r²SCAN gives Na$_{2}$B$_{2}$Se$_{7}$(11$\bar{1}$) in C2/c a surface energy σ of 0.11 J/m^2.
r²SCAN gives Li$_{3}$Ni$_{4}$Si$_{2}$(0001) in P$\bar{3}$m1 (no spin) a surface energy σ of 0.78 J/m^2.
r²SCAN predicts that the (13-1) surface of NdSbO4 in C2/c has a surface energy σ of 1.16 J/m^2.
r²SCAN gives 312 MAX phase Ti$_{3}$SnC$_{2}$(0001) a surface energy σ of 1.80 J/m^2.
r²SCAN predicts that Li$_{5}$InSn(11$\bar{2}$0) in R3m has a surface energy σ of 0.65 J/m^2.
r²SCAN predicts that TiTa$_{3}$B$_{4}$(111) in Pmm2 has a surface energy σ of 3.35 J/m^2.
r²SCAN gives langbeinite-type Rb$_{2}$Ca$_{2}$(SO$_{4}$)$_{3}$(100) a surface energy σ of 0.56 J/m^2.
r²SCAN predicts that BeCdGe$_{2}$P$_{4}$(211) in I$\bar{4}$2m has a surface energy σ of 0.85 J/m^2.
r²SCAN predicts that Hf$_{5}$N$_{2}$(22$\bar{1}$) in C2/c has a surface energy σ of 2.05 J/m^2.
r²SCAN predicts that Nb$_{6}$IrGa(100) in Pm$\bar{3}$ has a surface energy σ of 2.40 J/m^2.
r²SCAN gives Ta$_{5}$Mo$_{4}$Fe(105) in P4/mmm a surface energy σ of 2.85 J/m^2.
r²SCAN predicts that the (100) surface of AgCdSb in F-43m has a surface energy σ of 0.42 J/m^2.